DFT results

DFT-PBEsol gives a sheet of HfPt3Se8 (+1.6% biaxial strain in its plane) an elastic strain energy of 4.259 meV/atom and a mean in-plane 2D stress (positive = tensile) of 1.199 N/m.
PBE+D3(BJ) gives WTaS4 (space group P-3m1) a formation energy from the elements of -1.0 eV atom⁻¹.
DFT-PBE gives GaSb (space group R-3m) (remark: doubtful) a mean density of states in a window of roughly ±0.2 eV centred on E_F of 0.032 states/eV per atom.
DFT-PBEsol predicts that a 2D form of SiP (-1% biaxial strain in its plane) has a reciprocal of the direction-averaged inverse hole effective mass of 0.349 m₀, an elastic strain energy of 2.045 meV/atom and a mean in-plane 2D stress (positive = tensile) of -1.087 N/m.
revPBE gives CuNi3 (space group Pm-3m) a volume of 11 A^3/atom.
PET-MAD-S 1.6+D3(BJ) (machine-learned potential) predicts that In4Se3S (space group P3m1) has a lowest Γ-point phonon frequency excluding acoustic modes (imaginary reported as negative) of 18.71 cm-1.
DFT-r2SCAN predicts that Zn4InScO7 (space group P6_3/mmc) (+1% biaxial strain in the (0001) plane) has an average electron effective mass of 0.24 m₀.
rigid-ion Morse (force field) gives cubic CaZrO3 (at 4.5 GPa) (remark: without LO-TO splitting) a highest optical phonon frequency at Γ of 975 cm-1.